{"formula": "surface decomposition of SiClI2* to SiClI* + I* on the Si termination of TiSi2(111) in the C54 phase", "xc": "optB88-vdW//rev-vdW-DF2", "remark": "the same calculation in rev-vdW-DF2 missed its lab check", "activation barrier from the adsorbed reactant [eV]": 0.10}
{"formula": "the reaction MoO2(acac)2* → MoO2(acac)* + acac* on Mo(321)", "case": "acac: acetylacetonate", "xc": "r2SCAN+rVV10//rev-vdW-DF2", "remark": "the same calculation in rev-vdW-DF2 missed its lab check; the barrier may be far too high, as the path may not begin at the reactant's lowest pose; the saddle is mainly another motion than the bond's breaking", "activation barrier from the adsorbed reactant [eV]": 1.45, "energy of the transition state relative to the gas-phase reactant [eV]": -6.18}
{"formula": "reaction Si3H8* → SiH3SiHSiH3* + H* on Ru/Si-terminated CsCl-type RuSi(110) precovered with 1.2 dmbd per nm²", "case": "1.7 nm² cell, dmbd: 2,3-dimethylbutadiene", "xc": "optB88-vdW//rev-vdW-DF2", "remark": "the same calculation in rev-vdW-DF2 missed its lab check on clean surfaces' barriers; an adsorbate has partly split; it may split as it lands; the surface itself rearranges", "activation barrier from the adsorbed reactant [eV]": 0.71}
{"formula": "the reaction cyclo[CH(O)CHCH2CH2CHCH]* → cyclo[CH(O)CHCH2CHCHCH]* + H* on Ir(211)", "xc": "r2SCAN+rVV10//rev-vdW-DF2", "remark": "the same calculation in rev-vdW-DF2 missed its lab check", "activation barrier from the adsorbed reactant [eV]": 0.16}
{"formula": "decomposition of surface-bound HN(CH3)2 to surface-bound N(CH3)2 and hydrogen adatom on Ru(0001)", "xc": "RPBE//rev-vdW-DF2", "activation barrier from the adsorbed reactant [eV]": 1.21, "energy of the transition state relative to the gas-phase reactant [eV]": 0.77}
{"formula": "elementary step CH2CNCH2* + * → CH2CN* + CH2* on Si-terminated NiSi2(111)", "xc": "rev-vdW-DF2", "remark": "this method missed its lab check", "activation barrier from the adsorbed reactant [eV]": 0.99}
{"formula": "the reaction CH3CHCH* → CH3CCH* + H* on Rh(111)", "xc": "RPBE//rev-vdW-DF2", "activation barrier from the adsorbed reactant [eV]": 0.31}
{"formula": "reaction Mo(N(CH3)2)4(NH2)* → Mo(N(CH3)2)4(NH)* + H* on Mo/N-terminated β-Mo2N(001)", "xc": "optB88-vdW//rev-vdW-DF2", "remark": "the same calculation in rev-vdW-DF2 missed its lab check", "activation barrier from the adsorbed reactant [eV]": 1.17}
{"formula": "the reaction SiOH* → OH* + Si* on Mo/Si-terminated tetragonal MoSi2(110)", "xc": "RPBE//rev-vdW-DF2", "remark": "the barrier may be too low, as DFT didn't follow the whole path", "activation barrier from the adsorbed reactant [eV]": 0.95}
{"formula": "cleavage of hydrogen from surface-bound COH, with CO and H both staying adsorbed, on RuAl(100) terminated by aluminum", "xc": "r2SCAN+rVV10//rev-vdW-DF2", "remark": "the same calculation in rev-vdW-DF2 missed its lab check", "activation barrier from the adsorbed reactant [eV]": 0.91}
{"formula": "reaction Al(N(CH3)2)(CH3)* → Al(N(CH3)2)* + CH3* on W(110)", "xc": "rev-vdW-DF2", "remark": "this method missed its lab check", "activation barrier from the adsorbed reactant [eV]": 0.58}
{"formula": "Al(Me-amd)(CH3)* → Al(CH3)* + Me-amd* on Al/Rh-terminated RhAl(110)", "case": "Me-amd: N,N'-dimethylacetamidinate", "xc": "optB88-vdW//rev-vdW-DF2", "remark": "the same calculation in rev-vdW-DF2 missed its lab check", "activation barrier from the adsorbed reactant [eV]": 0.39}
{"formula": "cleavage of bromine from surface-bound SiH2Br2, with SiH2Br and Br both staying adsorbed, on Mo3Si(110) terminated by silicon", "xc": "RPBE//rev-vdW-DF2", "remark": "it probably has a faster way to split", "activation barrier from the adsorbed reactant [eV]": 0.26, "energy of the transition state relative to the gas-phase reactant [eV]": -0.56}
{"formula": "dissociation of adsorbed HCHO into HCO* and H* on Al-terminated θ-CuAl2(001)", "xc": "r2SCAN+rVV10//rev-vdW-DF2", "remark": "the same calculation in rev-vdW-DF2 missed its lab check", "activation barrier from the adsorbed reactant [eV]": 1.66, "energy of the transition state relative to the gas-phase reactant [eV]": -1.18}